## orthorhombic Hg2CdSe3 in #44
r²SCAN+rVV10 results
formation enthalpy: -0.39 eV per atom

## cubic Bi3In5Se12 in #230
HSE06+D3 results
formation enthalpy: -0.47 eV per atom

## orthorhombic Ra4SnSiS8 in #26
r²SCAN+rVV10 results
formation enthalpy: -1.75 eV per atom

## tetragonal Nd2Pd5Ge2 in #123
r2SCAN meta-GGA results
formation enthalpy: -0.85 eV per atom

## tetragonal Zr3Ir5Be2 in #127
r2SCAN meta-GGA results
formation enthalpy: -0.97 eV per atom

## orthorhombic Ti5Ir in #65
DFT (PBEsol) results
formation enthalpy: -0.31 eV per atom

## monoclinic BaCaGaF7 in #13
r2SCAN meta-GGA results
formation enthalpy: -3.75 eV per atom

## MnNi3Ga in Immm
r2SCAN meta-GGA results
formation enthalpy: -0.32 eV per atom

## monoclinic Cd31VSe32 in #12
r2SCAN meta-GGA results
formation enthalpy: -0.67 eV per atom

## rhombohedral PdTl2As in #160
r²SCAN+rVV10 results
formation enthalpy: -0.16 eV per atom

## zinc blende GeSi in #216
HSE06 hybrid DFT results
formation enthalpy: 0.02 eV per atom

## CdI2-type silicon(IV) sulfide
rev-vdW-DF2 results
formation enthalpy: -0.61 eV per atom
experimental value: SiS2 (Ibam): formation enthalpy -250.6 kJ/mol, or -0.8658 eV/atom (298 K)

## ErBiO3 in Ibca
HSE06 hybrid DFT results
formation enthalpy: -2.37 eV per atom

## tetragonal Sc6Co5 in #139
r2SCAN meta-GGA results
formation enthalpy: -0.28 eV per atom

## alpha-germanium(II) sulfide
rev-vdW-DF2 results
formation enthalpy: -0.34 eV per atom
experimental value: formation enthalpy -69 kJ/mol (298 K)

## monoclinic BaMg7Cd16Se16S8 in #6
HSEsol results
formation enthalpy: -1.00 eV per atom

## monoclinic Gd12Ta3PO28 in #12
r2SCAN meta-GGA results
formation enthalpy: -3.53 eV per atom

## beta-molybdenum digermanide
r2SCAN meta-GGA results
formation enthalpy: -0.10 eV per atom

## AlB15As8P8 in C2
r²SCANh results
formation enthalpy: -0.26 eV per atom

## tetragonal TiNbCu in #129
r2SCAN meta-GGA results
formation enthalpy: -0.07 eV per atom

## orthorhombic Cr5B6 in #65
r2SCAN meta-GGA results
formation enthalpy: -0.39 eV per atom

## trigonal Ta6CN2 in #162
r2SCAN meta-GGA results
formation enthalpy: -0.91 eV per atom

## Mg31RuC48 in Cm
r2SCAN meta-GGA results
formation enthalpy: 0.14 eV per atom

## ZrNb3Al2C2 in P3m1
r2SCAN meta-GGA results
formation enthalpy: -0.63 eV per atom